DFT results

α-AlF3(01-12) at its sixfold site, reaction Al* + F* + CH4(g) → Al(CH3)* + HF(g) at a top Al atom (originally bonded to 6 F), 1.92 nm² cell by HSE06-D3(BJ)//r²SCAN+rVV10 (remark: not checked against measurements) -> reaction energy of the ligand's uptake 2.00 eV